Computed values

Calculations on NaZnSb<sub>2</sub> (space group Pmmn) with r²SCAN+rVV10 yield a shear modulus of 11 GPa and a Young's modulus of 30 GPa.
With r²SCAN+U, we obtain for BaMo<sub>3</sub>O<sub>10</sub> (space group P2<sub>1</sub>/c) a shear modulus of 31 GPa and a Young's modulus of 78 GPa.
With DFT (PBEsol), we obtain for In3Se2S2 (space group C2/m) a shear modulus of 29 GPa and a Young's modulus of 71 GPa.
Calculations on Zr<sub>2</sub>MoPd (space group P4/mmm) with DFT (r2SCAN) yield a shear modulus of 46 GPa and a Young's modulus of 125 GPa.
With DFT (r2SCAN), we obtain for Ga<sub>3</sub>PSe<sub>3</sub> (space group Pmn2<sub>1</sub>) a shear modulus of 29 GPa and a Young's modulus of 71 GPa.
Calculations on Mg<sub>2</sub>In<sub>3</sub>CrS<sub>8</sub> (space group R-3m) with DFT (r2SCAN) yield a shear modulus of 30 GPa and a Young's modulus of 79 GPa.
Calculations on Pd<sub>13</sub>Zn<sub>3</sub> (space group Amm2) with DFT (r2SCAN) yield a shear modulus of 46 GPa and a Young's modulus of 126 GPa.
Calculations on SbAsTe<sub>3</sub> (space group P2<sub>1</sub>/m) with r²SCAN+rVV10 yield a shear modulus of 16 GPa and a Young's modulus of 40 GPa.
Calculations on FeAlSi (space group I4mm) with DFT (r2SCAN) yield a shear modulus of 104 GPa and a Young's modulus of 257 GPa.
With DFT (r2SCAN), we obtain for double perovskite Ca<sub>2</sub>MgWO<sub>6</sub> a shear modulus of 87 GPa and a Young's modulus of 219 GPa.
With r²SCAN+rVV10, we obtain for TmPdP (space group Pnma) a shear modulus of 73 GPa and a Young's modulus of 185 GPa.
With r²SCAN+rVV10, we obtain for SrGa<sub>2</sub>S<sub>4</sub> (space group Cccm) a shear modulus of 26 GPa and a Young's modulus of 65 GPa.
With DFT (r2SCAN), we obtain for Fe<sub>3</sub>Ni<sub>2</sub> (space group R-3m) a shear modulus of 60 GPa and a Young's modulus of 163 GPa. When Fe0.60Ni0.40 (alloy, Fm-3m) is measured, the shear modulus is 72 GPa (paramagnetic-state modulus).
Calculations on ZrSeS2 (space group P21/m) with r²SCAN+rVV10 yield a shear modulus of 24 GPa and a Young's modulus of 60 GPa.
With DFT (r2SCAN), we obtain for Cr<sub>4</sub>SnS<sub>8</sub> (space group F-43m) a shear modulus of 33 GPa and a Young's modulus of 84 GPa.
Calculations on beta-WB (space group Cmcm) with DFT (r2SCAN) yield a shear modulus of 209 GPa and a Young's modulus of 525 GPa. In experiments on it, the Young's modulus is 608 GPa (β, orthorhombic Bf CrB-type).